When the (1 0 0) face of tetragonal Ta4Pt (I4/m, No. 87) (slab thickness = 10.6 Å) is calculated with DFT (LDA), the work function Φ is 4.1 eV.